With r²SCAN, we obtain for W2Fe3Si (space group P63/mmc, #194) (parallel (FM) spin order) (remark: doubtful) a volume of 13 Å³ per atom.
Calculations on Zr3TaC2 (space group C2/m) with HSEsol+SOC yield a density of states within about 0.4 eV of the Fermi energy of 0.461 states/eV per atom.
Calculations on Mn3Fe6Ni4Pd2 (space group P-1, #2) with r²SCAN yield a calculated E_g of 0.0 eV.
With SOGGA, we obtain for FeNiSe (space group P-3m1) a reflectivity at 589 nm of 49.78 %, a refractive index at 589 nm of 2.736, an extinction coefficient k at 589 nm of 2.799, a refractive index at 193 nm of 1.853 and an extinction coefficient k at 193 nm of 1.691.
Calculations on BaVO3 (space group Pm-3m) with PBEsol (remark: doubtful) yield a ΔH_f of -2.7 eV per atom.
Calculations on Ba4Hf3S10 (space group I4/mmm, #139) (shear strain of +1.2% between the [100] and [001] directions) with r²SCAN yield an avg. NN distance r_NN of 2.676 Å, a shortest Ba–X distance (X in the first shell) of 3.120 Å and a distance from barium to the furthest atom in its first coordination sphere of 3.574 Å.
With rVV10, we obtain for SiCl2F3I (space group Cmce, #64) a calculated E_g of 1.9 eV.
With M05, we obtain for BeMg3S2Se2 (space group R3m, #160) ((10-10) biaxial strain, ε = -2.25%) a calculated E_g of 4.9 eV.